Simulation summary

formula & symmetry & case & functional & remark & barrier to long-range 3D migration [eV] & dissolution energy of Li at the rate-limiting saddle point (reference: bulk lithium) [eV] \\
\hline
TiC & Fm-3m & Li migration by the interstitial mechanism & RPBE on r2SCAN geometries & not checked against measurements & 1.44 & 5.25 \\